r2SCAN predicts that the (130) facet of zirconium arsenide Zr3As [P42/n] has a surface formation energy of 1.82 J m-2.
r2SCAN predicts that the (10-13) facet of praseodymium palladium antimonide PrPdSb [P63/mmc] has a surface formation energy of 0.99 J m-2.
r2SCAN predicts that the Al2 As1 Sb1(112) surface [P-4m2] has a surface formation energy of 0.69 J m-2.
r2SCAN predicts that the (112) facet of lanthanum rhodium silicide LaRhSi3 [I4mm] has a surface formation energy of 1.28 J m-2.
r2SCAN gives the (110) facet of Ti-Pt-Zn compound TiPtZn2 [Cmcm] (remark: perhaps lowered by a distortion) a surface formation energy of 1.49 J m-2.
r2SCAN+rVV10 gives the (110) surface of Cd2SnSe4 [I-4] a surface formation energy of 0.69 J m-2.
r2SCAN predicts that the (116) facet of Nb-W compound Nb2W3 [I4/mmm] has a surface formation energy of 3.33 J m-2.
r2SCAN gives the (3-1-21) surface of Ba12CaAu7 [R-3] a surface formation energy of 0.37 J m-2.
r2SCAN gives the (001) facet of Li-Ti-Al compound LiTi7Al24 [P4/mmm] a surface formation energy of 1.73 J m-2.
r2SCAN gives the (31-42) surface of PaSc3Ru3 [R3m] a surface formation energy of 1.69 J m-2.
r2SCAN gives the (100) surface of Y6Bi17FeO36 [P1] (remark: perhaps lowered by a distortion) a surface formation energy of 0.41 J m-2.
r2SCAN+rVV10 predicts that the (111) surface of Ni3B [Pnma] (no spin) has a surface formation energy of 2.94 J m-2.
r2SCAN gives the pyrochlore Y2Hf2O7(110) surface a surface formation energy of 1.25 J m-2.
r2SCAN predicts that the (110) surface of Ag8In7TcTe8Se8 [C2] (remark: may be polar) has a surface formation energy of 0.34 J m-2.
RPBE predicts that the (11-2) facet of strontium palladium phosphide SrPd3P2 [C2/m] has a surface formation energy of 0.64 J m-2.
r2SCAN gives the In1 S3 Si1(0001) surface [P-31m] a surface formation energy of 0.03 J m-2.
r2SCAN predicts that the Mg2 Na3 S6 Sb1(131) surface [C2/m] has a surface formation energy of 0.38 J m-2.
r2SCAN gives the (10-12) facet of cadmium zirconium nitride CdZr4N3 [P63/mmc] a surface formation energy of 1.78 J m-2.
r2SCAN predicts that the Ge3 Mg2 O8(100) surface [C2/m] has a surface formation energy of 0.94 J m-2.
r2SCAN+rVV10 gives the (110) surface of K3BiTe3 [P213] a surface formation energy of 0.31 J m-2.
r2SCAN+rVV10 gives the (110) facet of Fe-V-Al compound Fe2VAl [Fm-3m] (without spin polarization) a surface formation energy of 3.62 J m-2.
r2SCAN predicts that the (310) facet of zinc beryllium selenide Zn3BeSe4 [P-43m] (remark: perhaps lowered by a distortion) has a surface formation energy of 0.64 J m-2.
r2SCAN+rVV10 gives the (10-11) facet of magnesium mercury oxide MgHg4O5 [P3m1] (remark: perhaps lowered by a distortion) a surface formation energy of 0.77 J m-2.
r2SCAN gives the (331) facet of Ca-Mg-Cu compound CaMgCu4 [F-43m] a surface formation energy of 1.18 J m-2.